DFT (PBEsol) run on Ti₂NbAl₅ (space group I4/mmm, tetragonal), (100) face, 3.9 Å thin film finished: density of states within about 0.2 eV of the Fermi level = 1.378 states/eV per atom
HSE06 hybrid DFT run on Ta₄GeS₇ (space group R3m, rhombohedral), two solute atoms far from each other (remark: doubtful: it includes the strain energy of another functional's geometry) finished: interaction energy of the pair (negative for attraction) = -0.660 eV